Computed values

Compound & Space group & System & Functional & Result \\
\hline
Bi2S3Sb2Te3 & No. 12 & neutral Te monovacancy (6-fold site), 30-atom cell & r²SCAN+D3(BJ) & calculated occupied-unoccupied gap 0.000 eV; calculated widest gap in the density of states around EF 0.213 eV \\
germanium(IV) selenide & No. 122 & Ge-site Co, 1 in 10 & GGA-PBEsol & calculated occupied-unoccupied gap 0.046 eV \\